| Formula | Symmetry | Method | Result | measured |
|---|---|---|---|---|
| ZrSbAs | P2/m | r2SCAN meta-GGA | mass density 6.40 g cm⁻³; formation energy with respect to competing phases 71 meV per atom; energy of cohesion 4.52 eV/atom; density of states at the Fermi level 0.35 per eV per atom | - |
| O5 Sc1 Y1 Zr1 | P1̄ | r2SCAN meta-GGA | mass density 5.05 g cm⁻³; formation energy with respect to competing phases 38 meV per atom; energy of cohesion 7.31 eV/atom | - |
| Cr1 In1 Mn1 Sb1 Ti4 | Pmm2 | r2SCAN meta-GGA | mass density 6.44 g cm⁻³; formation energy with respect to competing phases 121 meV per atom; energy of cohesion 4.02 eV/atom; density of states at the Fermi level 0.41 per eV per atom | - |
| Co9 Mn1 Si2 Tm5 Zr1 | P6₃mc | r2SCAN meta-GGA | mass density 9.59 g cm⁻³; formation energy with respect to competing phases 52 meV per atom; density of states at the Fermi level 0.46 per eV per atom | - |
| Hf1 O2 | Pnma | r2SCAN meta-GGA | mass density 8.29 g cm⁻³; energy of cohesion 7.68 eV/atom | Hf1 O2 (monoclinic, P21/c): cohesive energy 7.81 eV per atom (atomization enthalpy at 298 K, thermochemical cycle); Hf1 O2 (tetragonal, P42/nmc): density 10.01 g/cm³ |
| tetragonal MnFeAs | P4/nmm | r2SCAN meta-GGA | mass density 7.03 g cm⁻³; formation energy with respect to competing phases 4 meV per atom; energy of cohesion 3.88 eV/atom; density of states at the Fermi level 0.34 per eV per atom | - |
| Mn8Si | R-3m | r2SCAN meta-GGA | mass density 6.25 g cm⁻³; formation energy with respect to competing phases 92 meV per atom; energy of cohesion 3.42 eV/atom; density of states at the Fermi level 0.75 per eV per atom | - |
| Au1 Ga1 Hf1 O3 | P2₁/c | r2SCAN meta-GGA | mass density 10.23 g cm⁻³; formation energy with respect to competing phases 70 meV per atom; energy of cohesion 5.96 eV/atom | - |
| Be1 N4 Si2 Zn1 | I4̄ | r2SCAN meta-GGA | mass density 4.18 g cm⁻³; formation energy with respect to competing phases 51 meV per atom; energy of cohesion 5.35 eV/atom | - |
| Bi3 Ga4 Sb1 | P4̄3m | r2SCAN+rVV10 | mass density 6.94 g cm⁻³; formation energy with respect to competing phases 8 meV per atom; energy of cohesion 2.86 eV/atom; density of states at the Fermi level 0.02 per eV per atom | - |
| Gd2Ni2O5 | Pnnm | r2SCAN+U | mass density 7.82 g cm⁻³; formation energy with respect to competing phases 133 meV per atom | - |
| Co1 Cr2 Ga1 | P4mm | r2SCAN meta-GGA | mass density 7.71 g cm⁻³; formation energy with respect to competing phases 57 meV per atom; energy of cohesion 3.67 eV/atom; density of states at the Fermi level 0.35 per eV per atom | - |